Calculated properties

amorphous gallium zinc oxide with an atomic Ga:Zn ratio of 1:2, O atom (neighbours Ga at 1.87 Å (which has 4 O), Zn at 1.90 Å (4 O), Zn at 2.03 Å (4 O); 3.64 Å from the defect) at an O vacancy (charge 0; the missing O was bonded to 1 Ga and 2 Zn; nearest metals Zn at 1.3 Å, Ga at 1.6 Å, Zn at 2.2 Å, Zn at 3.4 Å and Ga at 3.4 Å), 1 eV smearing, energy calibration from the experimental ZnO peak position; LAK with a full core hole on r2SCAN geometries (remark: such values missed their lab check; a learned potential made the glass); O K-edge absorption onset at a cross section of 0.25 Mb: 531.81 eV; O K-edge XAS centroid (528–548 eV): 538.39 eV; O K-edge XANES peak energy (peak 1 of 3): 534.1 eV; hν at the 2nd of 3 O K-edge absorption maxima: 536.8 eV; hν at O K-edge XAS peak 3 of 3: 541.1 eV